Calculated properties

Crystal & Symmetry & System & Theory & Remark & Result \\
\hline
Be-Ti co-doped wurtzite AlN with 12.5% Be and 12.5% Ti on the cation sites & - & stress-free, one quasi-random Al36Be6Ti6N48 cell & r2SCAN+rVV10 & not checked against measurements & cell length a 3.111 Å; lattice parameter c 4.895 Å \\
a single Ru adatom on Mo(110) with Sn in a quarter of its top layer & - & - & transition-state theory on PBEsol with r2SCAN+rVV10's prefactor & not checked against measurements; the added element's arrangement is assumed; the prefactor is assumed, and may be tenfold off & rate constant k$_{ex}$(25 °C) per path for exchange with a surface atom 0.017 s⁻¹; rate constant k$_{ex}$(100 °C) per path for exchange with a surface atom 10 s⁻¹; rate constant k$_{ex}$(250 °C) per path for exchange with a surface atom 15000 s⁻¹; rate constant k$_{ex}$(400 °C) per path for exchange with a surface atom 840000 s⁻¹ \\
a free-standing (010) film of 6 cation layers cut from polar orthorhombic (Pca21) ZrO2 & - & polar axis c, with 2 HCl taken up on each face per 27 Å² cell & HSE06 on r2SCAN+rVV10 geometries & not checked against measurements & surface formation energy (mean of both faces, relative to the crystal and free HCl at 0 K) -0.19 J m-2; ΔE vs. bulk m-phase (P21/c) and free HCl at 0 K 8.8 meV per cation; relative energy of the parent bulk polymorph, referenced to bulk monoclinic P21/c 62.7 meV per cation; [E(slab + n HCl) − E(bare slab) − n E(HCl)]/n -1.622 eV \\
N_O in amorphous In-Ga-Zn-O (In:Ga:Zn = 1:1:4) & - & at an O site originally bonded to Ga at 1.85 Å, Ga at 1.85 Å, Zn at 1.92 Å & HISS & a learned potential made the glass; not checked against measurements, and a related check on crystals missed; one site in one model & ΔE for filling V_O with ½N$_2$ (q = 0 → -1, E$_F$ = E$_{CBM}$, negative if favorable) -1.19 eV; ΔE for filling V_O with ½N$_2$ (q = +2 → -1, E$_F$ = E$_{CBM}$, negative if favorable) -2.06 eV \\
gaseous InH2(tBu) & - & name: (tert-butyl)dihydridoindium & r2SCAN-D4//ωB97X-D3(BJ) & not checked against measurements & vertical ionisation energy (VIE) 8.24 eV; ionization energy (adiabatic) 7.27 eV; electron affinity at the fixed neutral geometry 0.35 eV; adiabatic electron affinity EA_ad 0.72 eV; vertical photodetachment energy of the anion 1.33 eV \\
diamond-cubic Ge & Fd$\bar{3}$m & Sb in an interstitial position, in the lowest form on its migration path & r2SCAN & a rival form or path lies close; this method missed its lab check & lowest principal value of the elastic dipole tensor for q = +1, E$_F$ = E$_{VBM}$ (positive = expansive) 13.8 eV; middle eigenvalue of the elastic dipole tensor, charge state +1, E$_F$ at the valence band maximum (positive for lattice expansion) 15.5 eV; maximum principal elastic dipole, charge +1, E$_F$ − E$_{VBM}$ = 0 (positive for expansion) 19.4 eV \\
surface dissociation step CH$_3$NH* + * → CH$_2$NH* + H* on Al/Rh-terminated RhAl(110) & - & - & harmonic transition-state theory on rev-vdW-DF2 & this method missed its lab check on barriers & log10 of the forward rate coefficient in s⁻¹ at 200 °C 5.7; log10 of the forward rate coefficient in s⁻¹ at 300 °C 6.9; log10 of the forward rate coefficient in s⁻¹ at 400 °C 7.7; log10(k$_{rev}$/s⁻¹) at 300 °C, per site at unit coverages 7.3 \\
bare TiN(100) & - & reaction WF6 → WF5* + F* at a full inhibitor layer of acetylacetone (enol) (bound by Hacac → C5H7O2* + ½ H2; 3.4 per nm²), 1.78 nm² cell, gas at 10 Pa & transition-state theory on optB88-vdW//r2SCAN+rVV10 & not checked against measurements; each molecule is taken to wait as the bound ion; its electronic state is in doubt; the adsorbed precursor is ionized, so this holds only at about one per cell; with estimated vibrations & Arrhenius activation energy for reaction from the adsorbed state (400 °C) 2.30 eV; log10 of the surface reaction rate constant relative to the adsorbed state, k in s⁻¹, T = 400 °C -6.4; log10(r$_{fwd}$ / s⁻¹) per site at 400 °C, reverse reaction neglected -9.5 \\
gas-phase reaction Sc(MeCp)3 + H2O → Sc(MeCp)2(OH) + MeCpH & - & - & PBE0-D3(BJ) & - & transition-state imaginary wavenumber (magnitude) 1137 cm-1; d$_{TS}$(O-H), breaking bond 1.292 Å; d$_{TS}$(Sc-C), breaking bond 3.203 Å; C-H distance of the forming bond at the TS 1.362 Å; Sc-O distance of the forming bond at the TS 2.062 Å \\
bare Si(001)-2×1 slab with Ge substituted for all Si in the three topmost layers & - & reaction Si2H6(g) → SiH3* + SiH3* (dissociative adsorption; the two halves go to the two atoms of one dimer) at whichever two nearby dimer atoms give the lowest path (bare Ge and bare Ge), 2.36 nm² cell & transition-state theory on RPBE//r2SCAN+rVV10 & r2SCAN+rVV10 missed its lab check on barriers & log10 of the rate in s⁻¹ per unoccupied site for gas-phase reactant at 1 Torr crossing the barrier at 400 °C -7.7; log10 of the rate in s⁻¹ per unoccupied site for gas-phase reactant at 1 Torr crossing the barrier at 600 °C -5.5; log10 of the rate in s⁻¹ per unoccupied site for gas-phase reactant at 1 Torr crossing the barrier at 800 °C -4.0; log10 of the rate in s⁻¹ per unoccupied site for gas-phase reactant at 1 Torr crossing the barrier at 1000 °C -3.0 \\
Sn4As3 & R-3m & r2SCAN structure & HSE06 + Boltzmann transport with a constant mean free path & the same calculation in r2SCAN missed its lab check; without dispersion, so weakly bound layers or chains may lie too far apart; the mean Hall coefficient's sign depends on the scattering that is assumed & low-field Hall coefficient R$_0$ for H ∥ a at T = 295 K 3.43 ×10⁻¹⁰ m³/C; initial slope dρ_H/dB of the ordinary Hall resistivity at 295 K for B ∥ c (negative if electron-like) 3.20 ×10⁻¹⁰ m³/C; direction-averaged ordinary low-field Hall coefficient R$_H$ at 295 K (negative for electrons) 3.35 ×10⁻¹⁰ m³/C \\
amorphous In-Ga-Zn oxide (In:Ga:Zn = 2:2:1) & - & In atom (bonded to 6 O; 2.69 Å from the defect) at interstitial H (charge +1; as a hydroxyl; nearest metals Zn at 2.4 Å, Zn at 2.4 Å, In at 2.7 Å, In at 3.4 Å and Ga at 3.5 Å) & r2SCAN & such values missed their lab check, which had only other elements; a learned potential made the glass; the sign means little, as η is near 1 & C_Q(¹¹⁵In) -131 MHz; EFG asymmetry parameter η 0.90 \\
parallel bilayer of SnS2 on H-MoTe2 in AbA AbC stacking & - & sites lettered from the bottom, anions in capitals, strained to a common lattice & rev-vdW-DF2 & not checked against measurements; rough, as the gap is nearly or fully closed; sensitive to the choice of valence shells & energy measured from the AbA BcA registry 94.57 meV per unit cell; vdW gap d$_{vdW}$ (atomic plane to atomic plane) 3.838 Å \\
low-density amorphous InGaZnO$_4$ (5.24 g/cm³) & - & In atom (bonded to 5 O; 2.74 Å from the defect) at interstitial H (charge +1; as a hydroxyl; nearest metals Zn at 2.5 Å, In at 2.7 Å, Ga at 3.2 Å, Ga at 3.4 Å and Zn at 3.5 Å) & HSE06 on r2SCAN geometries & such values missed their lab check, which had only other elements; a learned potential made the glass & C_Q(¹¹⁵In) 308 MHz \\
MoF6 & Pnma & - & optB88-vdW//rev-vdW-DF2 & not checked against measurements; has imaginary modes & Gibbs energy of formation, harmonic approximation, 200 °C, F$_2$ pressure 1 bar, from solid Mo -2.330 eV atom⁻¹; Gibbs energy of formation, harmonic approximation, 300 °C, F$_2$ pressure 1 bar, from solid Mo -2.269 eV atom⁻¹; Gibbs energy of formation, harmonic approximation, 400 °C, F$_2$ pressure 1 bar, from solid Mo -2.208 eV atom⁻¹ \\
wurtzite AlN & - & C replacing Al, charge 0, spin 1/2, about Cs symmetry, nucleus: Al with 4 N at 1.87 to 1.94 Å, 2.76 Å from the atom with the most spin, mean of 2 alike & r2SCAN on HSE06 geometries & the isotropic part lacks core polarization & ²⁷Al isotropic hyperfine coupling constant 17.3 MHz; b(²⁷Al) = (A$_∥$ − A$_{iso}$)/2 1.56 MHz \\
bare (0001) face of ruthenium & - & reaction Ru(tmm)(CO)3 → Ru(tmm)(CO)2* + CO* (Ru(tmm)(CO)3 = tricarbonyl(trimethylenemethane)ruthenium) at a full inhibitor layer of aniline (bound by aniline → C6H6N* + ½ H2; 1.9 per nm²), less one molecule per cell,, 1.57 nm² cell, gas at 10 Pa & transition-state theory on rev-vdW-DF2//r2SCAN+rVV10 & not checked against measurements; with estimated vibrations & Arrhenius activation energy for reaction from the adsorbed state (250 °C) 0.10 eV; log10 of the surface reaction rate constant relative to the adsorbed state, k in s⁻¹, T = 250 °C 12.1; log10 of the rate constant of the reverse reaction in s⁻¹ at 250 °C 10.3; log10(r$_{fwd}$ / s⁻¹) per site at 250 °C, reverse reaction neglected 4.2 \\
amorphous 1:2:1 indium-gallium-zinc oxide & - & Ga atom (bonded to 4 O; 2.61 Å from the defect) at interstitial H (charge -1; as a hydroxyl; nearest metals Ga at 2.5 Å, Ga at 2.6 Å, Ga at 2.6 Å, In at 2.7 Å and Ga at 3.4 Å) & HSE06 on r2SCAN geometries & such values missed their lab check; a learned potential made the glass; metals trap two of the electrons, and in HSE06 such forms are almost never as stable as charge +1; includes a lasting rearrangement of the glass & ⁷¹Ga quadrupole coupling constant (C_Q) 21.5 MHz \\
monoclinic (P21/c) HfO2 with Al on 6.25% of the cation sites, Sc on 6.25% of the cation sites and compensating vacancies on 3.12% of the O sites & - & stress-free, one quasi-random Hf28Al2Sc2O62 cell & LDA & not checked against measurements & tr(ε$_∞$)/3 4.84 \\
HfO$_2$ (polar orthorhombic, Pca2_1) co-doped with Al on 6.25% and Ti on 3.12% of cation sites, with charge-compensating vacancies on 1.56% of the O sublattice & - & stress-free, one quasi-random Hf29Al2TiO63 cell, single domain, axis 1 the long one and 3 along the polarization as counted from fluorite & PBEsol & not checked against measurements & d$_{33}$,f of a substrate-clamped film along the c axis -3.65 pm/V \\
zincblende Al$_{0.83}$Sc$_{0.17}$N containing compensating cation vacancies (2.08% of cation sites) and nitrogen vacancies (2.08% of nitrogen sites) & - & stress-free, one quasi-random Al39Sc8N47 cell & LDA & not checked against measurements & relative energy (wurtzite phase = 0) 87.0 meV per formula unit \\
H$_2$ on Al/Ni-terminated NiAl(110) with 7.5 preadsorbed Al(CH$_3$) per nm² & - & 0.94 nm² cell & RPBE//rev-vdW-DF2 & the same calculation in rev-vdW-DF2 missed its lab check on clean surfaces & chemisorption or physisorption energy (negative if bound) 0.01 eV; ΔE$_{ads}$ relative to the clean surface (positive = weaker adsorption) 0.01 eV \\
Al & Fm$\bar{3}$m & in shear on (111) along [11-2], other stresses relaxed & r2SCAN & not checked against measurements; in r2SCAN an instability sets in before the peak & engineering shear strain γ$_m$ corresponding to the stress maximum 19 % \\
an isolated pair of neutral Be and Bi atoms & - & lowest electronic state found, relative to the separate atoms & scalar-relativistic PBE0 & not checked against measurements; lacks spin-orbit coupling, which matters here & interatomic potential at 1.4 Å 11.37 eV; interatomic potential at 1.5 Å 7.374 eV; interatomic potential at 1.6 Å 4.523 eV; interatomic potential at 1.8 Å 1.182 eV; interatomic potential at 2 Å -0.247 eV; interatomic potential at 2.2 Å -0.765 eV \\
SiC & P6$_3$mc & B substituting for C at an a-type threading edge dislocation (TED), 4H polytype, Burgers vector 1/3⟨11-20⟩, line along [0001], glide plane (1-100), lowest core structure found, one defect per 10.1 Å of line & r2SCAN & - & shortest bond length of B at the dislocation core in the 0 charge state 1.65 Å; Loewdin partial charge of the boron atom at the dislocation core, for overall defect charge 0 -0.60 e; Hirshfeld moment on the B atom at the dislocation core (q = 0) 0.08 μ_B; lowest-energy site to core center distance (q = 0) 0.6 Å; excess Voronoi cell volume in the defect-free core at its preferred segregation site (charge state 0) 17.8 % \\
tungsten at the Σ5 (310)[001] symmetric tilt grain boundary in fcc rhodium & - & one solute atom per 0.91 nm² & PBEsol & the same calculation in r2SCAN missed its lab check & impurity segregation energy from substitutional solution in bulk rhodium, energetically most favourable site (negative if bound) -0.22 eV \\
H/Si(110) (1 H on each first-layer Si) & - & reaction Si-H* + PH2(tBu) → Si-PH2* + isobutane (PH2(tBu) = (tert-butyl)phosphine), 1.25 nm² cell & rev-vdW-DF2//r2SCAN+rVV10 & r2SCAN+rVV10 missed its lab check on barriers; from a constrained structure, not a true saddle & surface reaction barrier starting from the adsorbed state 3.36 eV; ΔE$_{TS}$ (vs. separated reactants) 3.05 eV \\
W(110) bearing 8.0 terrace F per nm² & - & etch step *WO2 + *F → WO2F(g) (the W is an adatom, and takes F from the terrace), 1.13 nm² cell & transition-state theory on r2SCAN+rVV10 & not checked against measurements; a higher saddle may lie on the way; the products lie above the transition state & log10 of the rate constant of the barrier-crossing step at 25 °C, with k in s⁻¹ -4.6; log10 of the rate constant of the barrier-crossing step at 250 °C, with k in s⁻¹ 2.9; log10 of the rate constant of the barrier-crossing step at 600 °C, with k in s⁻¹ 6.9 \\
m-phase ZrO$_2$ (P21/c) containing yttrium at 12.5% and tantalum at 12.5% of all cations & - & stress-free, one quasi-random Zr24Y4Ta4O64 cell & r2SCAN+rVV10 & - & volumetric mass density 6.341 g cm⁻³; effective IR-active phonon frequency 338 cm-1 \\
gaseous Rh(acac)3 & - & acac: acetylacetonato & ωB97M-V//PBE0-D3(BJ) & - & electronic ground-state spin multiplicity 1 \\
the gas-phase dissociation PdCp(OH)⁻ → PdCp + OH⁻ & - & - & ωB97M-V//ωB97X-D3(BJ) & not checked against measurements; a structure keeps a stray imaginary mode & energy change on dissociation at 0 K 2.71 eV \\
alpha-Si$_3$N$_4$ & - & Br replacing N, on the 6c site with 3 Si neighbours at a mean 1.73 Å & DD-RSH-CAM & - & distance between Br and its nearest neighbor Si in the +2 charge state 2.23 Å; Br off-site displacement, q = +2 0.53 Å; distance between Br and its nearest neighbor Si in the 0 charge state 2.39 Å; Br off-site displacement, q = 0 1.88 Å; distance between Br and its nearest neighbor Si in the -1 charge state 2.41 Å; Br off-site displacement, q = -1 2.16 Å \\